Relaxed structures from a DFT study of these cases:
- C on O's site with added H near the interface of amorphous HfO2 on amorphous InGaZnO4
- C on O's site near the interface of amorphous HfO2 on amorphous InGaZnO4

They can include metastable forms and reference structures, such as a clean host or a free molecule. Learned potentials proposed many of the starting structures, and made any amorphous part.

A periodic cell (CGa20HHf40In20O159Zn20, charge +7), relaxed in r2SCAN:
261
Lattice="11 0 0 0 11 0 0 0 26.3517" pbc="T T T"
O 7.86 1.17 0.111
O 6.002 8.565 0.109
In 1.652 9.57 0.254
O 5.24 0.275 0.514
O 4.395 5.803 0.482
O 3.379 8.51 0.659
Ga 0.829 4.514 0.75
O 10.332 5.714 0.844
In 9.551 2.189 0.864
Zn 5.197 2.173 0.981
O 0.119 8.109 1.289
Zn 6.901 7.524 1.46
O 7.098 5.456 1.604
O 7.633 9.829 1.577
In 4.911 9.715 1.799
In 1.944 1.284 1.929
In 9.699 9.675 1.92
Ga 8.934 5.526 2.05
O 1.779 5.639 2.022
In 3.518 6.867 1.985
O 0.804 10.44 2.016
Zn 7.268 0.678 2.087
O 0.859 3.107 2.131
O 3.67 2.526 2.26
O 8.59 7.391 2.405
O 6.423 2.425 2.635
O 9.188 3.748 2.602
Zn 5.981 4.282 2.616
O 9.257 0.889 2.657
Ga 0.651 7.027 2.705
O 3.36 10.808 2.714
O 5.276 7.836 2.764
Zn 2.816 4.122 2.896
O 2.104 7.995 3.35
O 5.898 10.884 3.479
Zn 4.513 1.31 3.613
Ga 1.973 9.896 3.553
O 4.595 5.046 3.701
O 10.444 6.045 3.734
Zn 8.12 2.639 3.846
In 0.004 3.965 3.879
O 10.175 9.165 4.14
O 1.3 0.768 4.163
In 10.229 0.396 4.53
In 5.671 6.864 4.505
In 8.906 7.425 4.475
O 1.909 4.413 4.708
O 7.425 5.825 4.895
Ga 6.78 10.291 4.904
O 10.061 2.524 5.043
O 7.073 8.51 5.32
O 2.71 9.815 5.296
O 8.275 0.255 5.431
O 3.902 2.064 5.412
O 7.104 2.937 5.448
In 3.793 4.276 5.633
O 4.078 6.726 5.808
In 2.178 0.756 6.103
Ga 2.937 8.202 6.077
Zn 0.076 8.777 6.052
Ga 7.122 4.589 6.24
Zn 5.597 2.018 6.265
O 1.34 7.418 6.445
O 0.097 10.663 6.405
Zn 1.52 5.532 6.49
O 5.979 10.914 6.502
O 9.474 7.517 6.616
O 10.797 4.691 6.685
Ga 10.432 2.9 6.807
O 5.398 4.559 7.005
Ga 7.844 0.835 7.157
In 7.805 8.551 7.387
O 0.943 1.999 7.521
Ga 9.74 5.911 7.542
O 2.805 4.493 7.583
O 8.278 4.802 7.644
Zn 4.865 6.929 7.638
O 3.985 8.654 7.565
Ga 4.802 10.24 7.729
O 9.213 1.949 7.807
O 3.238 0.229 7.915
O 6.556 1.969 8.011
O 8.434 10.338 8.195
In 10.712 0.265 8.336
O 6.662 7.18 8.258
Zn 1.962 3.102 8.778
Ga 4.499 4.469 8.806
O 0.923 9.461 8.832
In 7.715 3.327 9.12
O 10.551 6.35 9.147
Zn 5.179 1.507 9.33
O 3.829 2.834 9.412
O 4.165 6.256 9.377
Ga 2.543 10.191 9.354
O 5.582 10.634 9.389
O 6.146 4.522 9.791
Ga 0.197 8.064 9.787
O 9.431 3.716 10.125
O 10.103 0.564 10.243
In 6.444 6.586 10.288
O 9.527 8.54 10.336
O 3.63 9.025 10.356
In 8.368 10.346 10.368
O 2.211 0.559 10.501
Ga 9.835 5.428 10.614
O 1.345 3.254 10.715
Ga 3.345 7.23 10.726
O 7.465 1.5 10.829
O 6.828 8.676 10.82
O 1.513 7.458 10.971
Ga 5.264 9.655 10.973
In 10.476 2.376 11.237
O 8.257 6.093 11.327
O 5.328 1.673 11.382
In 3.173 2.203 11.481
C 6.549 1.563 11.752
O 3.456 4.263 11.931
Zn 1.144 0.034 11.99
O 10.902 5.215 12.03
O 4.794 6.851 11.963
Ga 1.662 4.651 12.162
In 8.924 7.999 12.289
O 0.139 9.561 12.479
O 8.432 10.105 12.526
O 5.119 9.923 12.784
O 10.791 1.352 12.938
Ga 4.627 5.217 12.939
Ga 1.102 8.02 12.856
H 7.56 10.229 12.927
O 6.87 1.455 12.966
Zn 7.801 5.267 13.137
O 2.526 1.102 13.177
O 1.967 6.288 13.288
O 6.171 4.369 13.399
Zn 5.738 8.178 13.489
O 7.479 7.338 13.648
O 10.448 7.354 13.587
Zn 9.945 10.718 13.73
O 1.127 3.751 13.757
Zn 3.514 10.378 13.852
O 2.407 8.677 14.024
O 9.233 4.617 14.201
Hf 0.045 5.538 14.266
Hf 1.099 1.918 14.567
O 4.248 5.491 14.759
Hf 6.711 1.217 14.984
O 8.442 0.199 15.113
Hf 3.058 7.129 15.162
O 4.875 8.17 15.234
O 0.253 0.013 15.304
O 4.95 2.316 15.359
Zn 8.336 7.036 15.374
Hf 5.732 4.227 15.552
O 2.939 10.846 15.625
O 10.368 2.504 15.658
O 7.46 2.888 15.724
O 1.512 5.86 15.781
O 5.62 10.854 15.959
O 7.202 5.545 16.066
O 9.963 6.109 16.079
O 2.268 2.396 16.164
Hf 9.053 4.12 16.265
Hf 9.713 0.802 16.593
O 7.699 8.328 16.673
Hf 1.444 9.961 16.74
Hf 4.02 1.154 16.803
Hf 5.864 8.992 16.805
O 2.47 8.085 16.973
O 10.838 8.425 17.087
Hf 0.588 6.556 17.443
O 10.897 4.31 17.509
O 5.306 4.379 17.492
Hf 1.759 3.494 17.78
O 5.158 7.405 17.904
O 0.062 10.958 17.872
O 8.531 10.576 18.018
O 5.658 1.464 18.113
O 8.306 4.538 18.099
O 2.749 10.778 18.114
O 9.345 2.046 18.176
Hf 6.72 5.976 18.218
Hf 9.156 8.696 18.185
O 3.387 2.438 18.464
O 2.085 5.382 18.569
O 5.32 9.846 18.653
O 0.924 2.324 19.092
O 8.073 7.249 19.15
Hf 3.658 8.543 19.074
Hf 5.188 3.269 19.236
Hf 9.875 3.772 19.285
O 10.553 6.281 19.251
Hf 9.81 0.499 19.589
O 1.681 7.952 19.609
Hf 6.181 0.377 19.831
O 5.92 5.236 19.85
Hf 2.509 0.98 19.865
O 10.058 9.197 19.903
O 6.812 2.512 20.218
Hf 1.351 5.949 20.411
O 4.51 1.366 20.512
O 8.095 0.047 20.628
O 8.7 4.811 20.584
O 2.998 10.007 20.569
O 0.611 0.262 20.672
O 9.684 2.228 20.735
O 4.297 7.64 20.666
O 0.357 4.262 20.823
O 4.117 3.934 20.855
Hf 9.229 6.711 20.931
Hf 0.814 9.232 21.068
O 2.25 2.166 21.548
O 5.951 10.092 21.565
Hf 7.481 3.67 21.72
Hf 4.67 5.79 21.654
O 0.14 7.183 21.712
O 7.913 7.945 21.824
Hf 0.342 2.433 21.907
O 2.527 6.071 22.017
Hf 4.156 9.383 22.322
Hf 7.907 9.886 22.341
Hf 4.1 2.488 22.411
O 6.524 5.347 22.357
O 2.078 8.809 22.636
O 10.083 9.685 22.557
O 3.954 0.373 22.906
O 6.156 2.551 22.934
O 8.981 5.82 22.909
O 5.05 7.563 23.126
O 8.741 3.042 23.189
O 4.146 4.446 23.265
O 0.569 0.984 23.495
Hf 1.526 7.076 23.484
O 0.42 3.559 23.582
Hf 7.276 6.88 23.588
O 8.524 0.284 23.989
O 7.295 8.914 24.108
Hf 9.718 4.537 24.337
O 3.287 2.302 24.402
Hf 10.395 10.547 24.353
Hf 7.364 2.083 24.529
O 3.954 9.433 24.533
O 6.13 0.427 24.591
O 0.087 6.162 24.629
O 2.93 6.477 24.767
Hf 4.145 0.398 24.915
O 5.888 6.032 24.897
O 0.613 8.769 24.944
Hf 1.209 2.194 25.042
Hf 3.96 4.469 25.225
Hf 4.562 7.581 25.246
O 8.469 6.551 25.324
O 8.262 3.7 25.569
O 5.566 3.24 25.789
Hf 7.293 10.141 25.792
Hf 10.16 7.417 25.901
O 9.31 9.405 25.941
O 10.846 0.865 25.993
O 10.743 3.42 25.992
O 2.224 3.853 26.082
Zn 6.841 4.895 26.112
O 2.41 0.582 26.192

A periodic cell (CGa20HHf40In20O159Zn20, charge +7), relaxed in r2SCAN:
261
Lattice="11 0 0 0 11 0 0 0 26.3517" pbc="T T T"
O 7.857 1.177 0.114
O 6.015 8.569 0.12
In 1.67 9.567 0.26
O 5.248 0.282 0.513
O 4.408 5.803 0.492
Ga 0.846 4.537 0.747
O 3.395 8.506 0.676
In 9.543 2.218 0.845
O 10.341 5.73 0.852
Zn 5.22 2.185 0.975
O 0.129 8.118 1.298
Zn 6.909 7.531 1.477
O 7.114 5.47 1.609
O 7.651 9.841 1.573
In 4.934 9.721 1.804
In 1.961 1.295 1.922
In 9.711 9.68 1.927
O 1.788 5.665 2.027
In 3.546 6.866 2.01
O 0.821 10.448 2.016
Zn 7.282 0.689 2.091
O 0.894 3.132 2.135
Ga 8.949 5.554 2.069
O 3.689 2.541 2.252
O 8.592 7.413 2.434
O 6.425 2.45 2.642
O 9.202 3.764 2.592
Zn 5.98 4.316 2.63
O 9.261 0.915 2.664
Ga 0.662 7.048 2.724
O 3.387 10.827 2.706
O 5.293 7.851 2.792
Zn 2.812 4.125 2.884
O 2.116 8.011 3.382
O 5.939 10.887 3.484
Zn 4.554 1.325 3.599
Ga 2.006 9.919 3.554
O 4.588 5.094 3.711
O 10.441 6.065 3.74
Zn 8.139 2.647 3.829
In 0.006 3.985 3.866
O 1.324 0.769 4.155
O 10.173 9.18 4.15
In 10.248 0.407 4.528
In 8.894 7.449 4.512
In 5.684 6.909 4.558
O 1.907 4.429 4.706
O 7.424 5.819 4.88
Ga 6.815 10.274 4.911
O 10.085 2.53 5.027
O 2.794 9.843 5.285
O 3.931 2.078 5.393
O 7.088 8.509 5.395
O 8.31 0.223 5.466
O 7.159 2.92 5.459
In 3.788 4.28 5.619
O 4.101 6.784 5.873
Ga 2.887 8.21 6.045
In 2.219 0.785 6.083
Zn 0.04 8.803 6.077
Ga 7.122 4.586 6.226
Zn 5.625 2.032 6.261
O 1.299 7.42 6.395
O 0.138 10.688 6.4
Zn 1.503 5.535 6.481
O 5.971 10.907 6.472
O 10.763 4.721 6.658
O 9.454 7.554 6.664
Ga 10.448 2.925 6.785
O 5.395 4.481 6.978
Ga 7.884 0.839 7.17
O 0.979 2.044 7.474
Ga 9.712 5.918 7.546
O 2.796 4.509 7.571
In 7.854 8.601 7.565
Ga 4.776 10.202 7.631
O 8.22 4.86 7.662
Zn 4.749 7.013 7.74
O 3.768 8.696 7.666
O 9.246 1.972 7.793
O 3.276 0.266 7.902
O 6.577 1.93 8.02
In 10.788 0.347 8.325
O 6.559 7.281 8.301
O 8.49 10.428 8.302
Zn 1.961 3.106 8.788
Ga 4.484 4.425 8.76
O 0.898 9.482 8.819
In 7.729 3.308 9.112
O 10.542 6.365 9.136
Zn 5.134 1.41 9.236
Ga 2.591 10.082 9.282
O 5.609 10.514 9.301
O 3.833 2.79 9.364
O 4.138 6.193 9.435
Ga 0.124 8.096 9.748
O 6.118 4.445 9.768
O 9.488 3.75 9.992
O 9.416 8.572 10.199
O 10.362 0.753 10.28
In 6.393 6.447 10.275
O 3.603 8.925 10.397
O 2.318 0.434 10.479
In 8.668 10.57 10.514
Ga 9.826 5.451 10.593
O 1.412 3.2 10.717
Ga 3.268 7.145 10.8
Ga 5.286 9.513 10.816
O 7.557 1.664 10.924
O 1.423 7.433 10.923
O 6.636 8.35 11.073
O 5.362 1.557 11.261
O 8.248 6.055 11.312
In 3.196 2.093 11.442
In 10.467 2.639 11.403
C 6.554 1.566 11.738
Zn 0.939 0.088 11.761
O 3.487 4.106 11.999
O 10.837 4.91 11.995
O 4.636 6.75 12.079
Ga 1.701 4.557 12.187
In 8.72 8.074 12.219
O 0.07 9.575 12.417
O 8.274 10.109 12.456
O 4.993 9.931 12.685
Ga 0.996 8.008 12.763
O 10.704 1.355 12.945
O 6.729 1.39 12.979
Ga 4.6 5.107 12.999
H 5.73 10.504 12.95
Zn 7.801 5.259 13.143
O 2.452 1.072 13.153
O 1.905 6.216 13.186
O 6.18 4.33 13.444
O 10.368 7.237 13.359
Zn 5.697 7.989 13.391
Zn 9.751 10.722 13.63
O 7.455 7.242 13.674
O 1.104 3.703 13.783
Zn 3.23 10.362 13.796
O 2.364 8.604 13.893
O 9.214 4.538 14.194
Hf 0 5.503 14.206
Hf 1.055 1.852 14.56
O 4.204 5.433 14.805
Hf 6.725 1.217 15.007
O 8.437 0.197 15.14
Hf 3.028 7.106 15.102
O 4.851 8.149 15.148
O 0.232 10.978 15.32
O 4.942 2.302 15.385
Zn 8.312 7.028 15.388
Hf 5.724 4.21 15.589
O 2.931 10.763 15.641
O 10.352 2.478 15.673
O 1.47 5.866 15.705
O 7.453 2.881 15.769
O 5.616 10.83 15.916
O 9.947 6.096 16.026
O 7.187 5.537 16.094
O 2.245 2.321 16.16
Hf 9.056 4.104 16.268
Hf 9.71 0.785 16.604
O 7.685 8.343 16.665
Hf 5.833 8.956 16.747
Hf 4.011 1.107 16.791
Hf 1.407 9.931 16.759
O 2.433 8.047 16.903
O 10.808 8.396 17.091
Hf 0.578 6.527 17.402
O 10.903 4.305 17.484
O 5.302 4.371 17.523
Hf 1.758 3.456 17.758
O 5.148 7.385 17.877
O 0.027 10.912 17.903
O 5.656 1.439 18.095
O 8.321 4.542 18.108
O 8.498 10.59 18.057
O 2.726 10.749 18.121
O 9.357 2.046 18.19
Hf 6.724 5.959 18.232
Hf 9.137 8.71 18.193
O 3.387 2.411 18.452
O 2.084 5.362 18.527
O 5.316 9.831 18.609
O 0.925 2.305 19.082
O 8.075 7.245 19.142
Hf 3.678 8.529 19.074
Hf 5.187 3.24 19.239
O 10.57 6.247 19.242
Hf 9.895 3.786 19.287
Hf 9.807 0.511 19.603
O 1.699 7.948 19.589
Hf 6.197 0.355 19.806
Hf 2.519 0.961 19.862
O 5.948 5.204 19.873
O 10.05 9.143 19.924
O 6.824 2.489 20.2
Hf 1.373 5.941 20.381
O 4.524 1.349 20.498
O 8.104 0.051 20.647
O 8.725 4.818 20.598
O 3.017 9.994 20.57
O 0.614 0.245 20.67
O 9.693 2.241 20.747
O 4.319 7.621 20.655
O 0.393 4.252 20.815
O 4.12 3.921 20.854
Hf 9.249 6.729 20.927
Hf 0.823 9.217 21.061
O 2.262 2.147 21.543
O 5.957 10.077 21.545
Hf 7.485 3.664 21.698
Hf 4.687 5.776 21.658
O 0.166 7.172 21.699
O 7.915 7.946 21.821
Hf 0.359 2.436 21.908
O 2.543 6.062 22.001
Hf 4.168 9.38 22.324
Hf 7.914 9.886 22.347
Hf 4.11 2.478 22.41
O 6.542 5.338 22.37
O 2.089 8.799 22.631
O 10.087 9.68 22.567
O 3.969 0.366 22.907
O 6.163 2.542 22.918
O 9.009 5.848 22.91
O 5.058 7.559 23.126
O 8.732 3.067 23.192
O 4.159 4.439 23.265
O 0.581 0.988 23.498
Hf 1.547 7.062 23.471
O 0.426 3.565 23.579
Hf 7.292 6.88 23.585
O 8.532 0.288 23.995
O 7.298 8.914 24.112
Hf 9.726 4.55 24.335
O 3.298 2.299 24.401
Hf 10.406 10.551 24.357
Hf 7.363 2.091 24.527
O 3.961 9.43 24.54
O 6.138 0.428 24.589
O 0.109 6.166 24.633
O 2.95 6.473 24.763
Hf 4.153 0.397 24.918
O 5.903 6.035 24.903
Hf 1.218 2.203 25.044
O 0.627 8.777 24.95
Hf 3.979 4.473 25.226
O 8.489 6.543 25.322
Hf 4.577 7.582 25.253
O 8.285 3.694 25.585
O 5.591 3.242 25.775
Hf 7.306 10.147 25.794
Hf 10.177 7.423 25.901
O 9.32 9.407 25.939
O 10.845 0.887 25.993
O 10.764 3.442 25.992
O 2.242 3.861 26.083
Zn 6.869 4.905 26.117
O 2.414 0.585 26.191

A periodic cell (CGa20HHf40In20O159Zn20, charge +5), relaxed in r2SCAN:
261
Lattice="11 0 0 0 11 0 0 0 26.3517" pbc="T T T"
O 7.933 1.115 0.091
O 6.085 8.496 0.104
In 1.748 9.413 0.252
O 5.263 0.157 0.517
O 4.438 5.765 0.47
Ga 0.889 4.415 0.721
O 3.477 8.372 0.698
In 9.621 2.187 0.895
O 10.422 5.669 0.856
Zn 5.264 2.077 0.967
O 0.242 8.033 1.167
Zn 6.999 7.542 1.521
O 7.221 5.498 1.582
O 7.684 9.829 1.562
In 1.944 1.139 1.932
In 4.915 9.64 1.856
In 9.748 9.6 1.872
O 0.808 10.359 1.932
O 0.755 2.901 1.983
O 1.873 5.463 1.99
Zn 7.293 0.645 2.092
Ga 9.03 5.548 2.133
In 3.655 6.727 2.145
O 3.707 2.291 2.198
O 8.775 7.463 2.303
O 6.535 2.452 2.481
Zn 6.089 4.29 2.541
Ga 0.717 6.87 2.534
O 9.253 3.748 2.597
O 9.226 0.985 2.732
Zn 2.997 3.937 2.82
O 5.422 7.812 2.808
O 3.321 10.605 2.842
O 2.078 7.899 3.211
O 4.615 5.046 3.466
O 5.924 10.887 3.5
Ga 1.816 9.728 3.585
Zn 4.391 1.144 3.695
O 10.514 6 3.667
Zn 8.178 2.555 3.752
In 0.114 3.886 3.796
O 10.232 9.29 3.962
O 1.282 0.656 4.137
In 9.12 7.555 4.423
O 2.037 3.993 4.509
In 10.219 0.397 4.581
O 7.694 5.897 4.556
In 5.782 6.855 4.612
Ga 6.788 10.334 4.965
O 10.197 2.603 5.134
O 3.771 6.782 5.177
O 7.107 2.91 5.329
O 7.223 8.55 5.324
O 3.861 1.909 5.435
O 2.286 9.552 5.441
O 8.29 0.288 5.487
In 3.62 4.684 5.584
Ga 7.337 4.63 5.869
In 2.153 0.696 6.071
Zn 5.54 2.092 6.218
Ga 3.089 8.086 6.198
O 5.64 5.277 6.312
O 5.998 0.013 6.54
O 0.016 10.688 6.462
O 9.723 7.635 6.58
Zn 0.485 8.85 6.651
Ga 10.592 3.036 6.883
Ga 7.862 1.06 7.147
O 0.128 4.782 7.053
O 4.689 8.456 7.122
O 8.433 4.787 7.325
O 1.708 7.486 7.261
In 8.019 8.709 7.331
Ga 9.802 5.987 7.464
O 1.054 1.947 7.56
O 3.123 4.632 7.604
Zn 5.396 6.695 7.646
Ga 4.88 10.168 7.736
O 9.327 2.018 7.758
O 3.167 10.87 7.819
O 6.565 2.214 7.941
Zn 1.577 5.723 8.014
O 7.18 7.189 8.331
O 8.396 10.517 8.266
In 10.579 0.391 8.356
O 0.74 9.551 8.834
In 7.38 3.949 9.085
Zn 1.99 2.246 9.163
O 10.544 6.462 9.169
Ga 3.81 4.591 9.317
Ga 2.462 10.049 9.342
Zn 5.405 1.663 9.392
O 5.499 10.736 9.4
O 4.738 6.216 9.454
O 3.831 2.772 9.602
Ga 0.098 8.169 9.871
O 9.315 3.788 10.009
O 3.713 8.826 10.006
O 2.342 5.554 10.12
In 6.609 6.781 10.331
O 10.167 0.656 10.37
O 9.43 8.636 10.391
In 8.332 10.454 10.431
O 2.217 0.482 10.457
Ga 9.796 5.459 10.576
Ga 3.263 7.123 10.705
O 1.356 2.999 10.879
O 6.763 8.806 10.878
Ga 5.136 9.671 10.901
O 7.42 1.408 10.964
O 1.496 7.939 11.05
In 10.308 2.617 11.369
O 8.319 6.197 11.42
O 5.301 1.618 11.475
Zn 0.741 0.099 11.724
In 3.192 2.072 11.737
C 6.51 1.477 11.871
Ga 1.751 4.709 11.857
O 10.88 4.983 11.94
O 4.697 6.863 12.035
O 3.545 4.106 12.055
In 8.965 8.124 12.389
O 10.98 9.612 12.624
O 8.358 10.171 12.598
O 4.874 9.851 12.699
Ga 1.053 8.081 12.899
O 10.665 1.423 12.977
Ga 4.596 5.235 12.996
H 7.471 10.263 12.966
O 6.795 1.379 13.097
O 1.957 6.266 13.127
O 2.39 0.951 13.246
Zn 7.815 5.335 13.187
O 6.185 4.428 13.43
Zn 5.674 8.176 13.425
O 10.466 7.243 13.514
O 1.196 3.719 13.718
O 7.468 7.41 13.678
Zn 9.878 10.795 13.819
Zn 3.371 10.307 13.858
O 9.268 4.568 14.15
Hf 0.132 5.439 14.165
O 2.236 8.646 14.203
Hf 1.048 1.931 14.545
O 4.228 5.465 14.822
Hf 6.719 1.209 15.101
O 8.445 0.181 15.215
Hf 3.07 7.122 15.222
O 4.875 8.163 15.215
O 0.272 0.011 15.366
O 4.947 2.301 15.401
Zn 8.361 7.032 15.383
Hf 5.742 4.222 15.565
O 10.34 2.481 15.681
O 7.465 2.913 15.748
O 1.525 5.84 15.724
O 2.999 10.736 15.686
O 9.986 6.062 16.03
O 5.627 10.812 15.988
O 7.209 5.555 16.067
O 2.247 2.312 16.178
Hf 9.086 4.12 16.232
Hf 9.745 0.774 16.656
O 7.744 8.346 16.665
Hf 1.452 9.899 16.744
Hf 4.02 1.093 16.818
Hf 5.886 8.944 16.797
O 2.518 8.027 17.029
O 10.862 8.352 17.081
Hf 0.576 6.466 17.411
O 5.346 4.343 17.511
O 10.931 4.266 17.494
Hf 1.788 3.42 17.797
O 5.203 7.355 17.889
O 0.044 10.845 17.918
O 5.697 1.416 18.099
O 8.347 4.509 18.075
O 8.518 10.557 18.089
O 2.733 10.741 18.133
O 9.378 1.999 18.229
Hf 6.755 5.934 18.232
Hf 9.193 8.683 18.196
O 3.423 2.387 18.478
O 2.107 5.332 18.539
O 5.336 9.799 18.643
O 0.95 2.248 19.095
O 8.113 7.221 19.128
Hf 3.682 8.493 19.085
Hf 5.234 3.216 19.243
O 10.585 6.223 19.24
Hf 9.905 3.744 19.285
Hf 9.838 0.46 19.64
O 1.713 7.913 19.633
Hf 6.235 0.316 19.823
Hf 2.559 0.91 19.887
O 5.945 5.197 19.855
O 10.077 9.127 19.933
O 6.866 2.457 20.2
Hf 1.396 5.915 20.396
O 4.568 1.296 20.507
O 8.713 4.771 20.557
O 3.057 9.951 20.57
O 8.135 0.024 20.675
O 0.652 0.207 20.689
O 4.332 7.565 20.656
O 9.715 2.207 20.763
O 0.405 4.218 20.792
O 4.175 3.857 20.867
Hf 9.272 6.667 20.933
Hf 0.838 9.177 21.096
O 2.308 2.112 21.548
O 5.998 10.016 21.544
Hf 7.548 3.589 21.725
Hf 4.716 5.72 21.67
O 0.183 7.123 21.707
O 7.946 7.886 21.813
Hf 0.401 2.392 21.906
O 2.57 5.997 22.003
Hf 4.214 9.294 22.332
Hf 4.163 2.408 22.428
O 6.574 5.257 22.357
Hf 7.949 9.826 22.361
O 2.138 8.738 22.62
O 10.127 9.626 22.557
O 4.01 0.279 22.904
O 6.214 2.471 22.913
O 9.029 5.76 22.865
O 5.113 7.476 23.116
O 8.787 2.982 23.209
O 4.194 4.367 23.273
O 0.61 0.928 23.473
Hf 1.587 7.009 23.49
O 0.483 3.515 23.553
Hf 7.31 6.81 23.574
O 8.561 0.215 23.978
O 7.337 8.844 24.103
Hf 9.754 4.487 24.335
O 3.337 2.199 24.391
Hf 10.438 10.497 24.37
O 3.995 9.331 24.541
O 6.163 0.376 24.605
Hf 7.404 2.031 24.561
O 0.137 6.098 24.602
O 2.985 6.407 24.75
Hf 4.172 0.302 24.925
O 5.937 5.951 24.891
O 0.658 8.704 24.9
Hf 1.25 2.127 25.029
Hf 4.035 4.407 25.241
O 8.534 6.427 25.272
Hf 4.622 7.493 25.316
O 8.309 3.644 25.577
O 5.631 3.167 25.772
Hf 7.322 10.09 25.802
O 10.784 3.392 25.921
Hf 10.204 7.352 25.869
O 9.347 9.332 25.919
O 10.861 0.839 25.958
O 2.295 3.759 26.06
Zn 6.94 4.881 26.128
O 2.434 0.457 26.165
